Calculated properties

1. MgZn5O6 (P31m), -2.25% biaxial strain in the (0001) plane, other dimensions held: DFT (PBE) average electron effective mass 0.20 m_e
2. cubic rubidium silver bismuth chloride (Fm-3m, cubic): TPSS average electron effective mass 0.38 m_e
3. demicheleite-(Cl) (bismuth thiochloride): DFT-LDA average electron effective mass 0.71 m_e
4. hexagonal ordered CsCdCl1.5Br1.5 (P-6m2, hexagonal): DFT (PBE) average electron effective mass 0.39 m_e
5. antifluorite dilithium telluride, at 1 GPa: DFT (PBE) average electron effective mass 0.35 m_e
6. tetragonal ordered Sc0.5In0.5N (P4/mmm, tetragonal): DFT (PBE) average electron effective mass 0.10 m_e
7. monoclinic lithium metathiogermanate (Cc, monoclinic): SCAN (remark: doubtful) average electron effective mass 1.33 m_e
8. cubic Rb4GeS4 (P-43m, cubic), -4.5% isotropic strain within the (001) plane: DFT (PBEsol) average electron effective mass 0.44 m_e
9. monoclinic GeSi2N4 (Pm, monoclinic), +0.75% isotropic strain within the (100) plane: DFT (PBE) average electron effective mass 0.39 m_e
10. rhombohedral Cs2SnBr3I3 (R3m, rhombohedral), +2% isotropic strain within the (11-20) plane: r2SCAN meta-GGA average electron effective mass 0.35 m_e
11. tetragonal Ba2ZrSnO6 (P4/mmm, tetragonal): r2SCAN meta-GGA average electron effective mass 0.40 m_e
12. Pb2TiSnO6 (I4mm), +1.6% biaxial strain in the (001) plane, other dimensions held: r2SCAN meta-GGA average electron effective mass 0.35 m_e
13. wurtzite cadmium(II) selenide (P63mc, hexagonal): WC average electron effective mass 0.05 m_e [experiment: electron mass = 0.13 m_e (at Γ)]
14. monoclinic SnSSe (Cm, monoclinic): PBE+D3(BJ) (remark: doubtful) average electron effective mass 0.34 m_e
15. Sc3Y2Al3N8 (Cm), -1.6% biaxial strain in the (010) plane: DFT (PBE) average electron effective mass 0.41 m_e
16. tetragonal ordered Hf0.5Zr0.5O2 (P-4m2, tetragonal), [110] axis strained uniaxially by +2%: DFT (PBEsol) average electron effective mass 0.82 m_e
17. orthorhombic hafnium germanate (Cmmm, orthorhombic): DFT-LDA average electron effective mass 0.35 m_e
18. orthorhombic YScInN3 (Imm2, orthorhombic): DFT (PBE) average electron effective mass 0.40 m_e
19. monoclinic ZrSnHf2Si2O12 (C2, monoclinic), [010] axis strained uniaxially by -2%: DFT (PBE) average electron effective mass 0.91 m_e
20. trigonal ScGe2SbSe5 (P3m1, trigonal): DFT-LDA (remark: doubtful) average electron effective mass 0.56 m_e
21. germanium(II) sulfide, 2D sheet, biaxial in-plane strain ε = +1.2%: r2SCAN meta-GGA (remark: doubtful) average electron effective mass 0.45 m_e
22. monoclinic ordered Sc0.25Ga0.5Al0.25N (Pm, monoclinic): DFT (PBE) average electron effective mass 0.26 m_e
23. rhombohedral Lu3AsSe3 (R3m, rhombohedral): r2SCAN meta-GGA average electron effective mass 0.55 m_e
24. rhombohedral ordered ZnS0.2Te0.8 (R3m, rhombohedral): DFT-LDA average electron effective mass 0.11 m_e
25. SnI2, sheet: MS2 average electron effective mass 0.28 m_e
26. rhombohedral ordered KTa0.5Nb0.5O3 (R3m, rhombohedral): DFT-LDA average electron effective mass 0.40 m_e
27. willemite-II trisilicon tetranitride (I-43d, cubic), +3% (001) biaxial strain, out-of-plane dimension fixed: r2SCAN+rVV10 (remark: doubtful) average electron effective mass 0.67 m_e [experiment: Si3N4 (amorphous): electron mass = 0.5 m_e (film, approximate value)]
28. orthorhombic BaAg2ZrTe4 (Cmm2, orthorhombic): r2SCAN meta-GGA average electron effective mass 0.60 m_e
29. monoclinic ordered Ge1.5Si1.5N4 (Pm, monoclinic), +1.5% isotropic strain within the (001) plane: revPBE average electron effective mass 0.42 m_e
30. orthorhombic AuInZr2O6 (Pmm2, orthorhombic): DFT (PBEsol) average electron effective mass 0.51 m_e
31. monoclinic aluminum orthotantalate (C2/m, monoclinic), [010] axis strained uniaxially by -0.75%: DFT (PBEsol) (remark: doubtful) average electron effective mass 1.22 m_e
32. 2H-WSe2 (P63/mmc), -0.5% biaxial strain in the (0001) plane: PBE+D3(BJ) average electron effective mass 0.43 m_e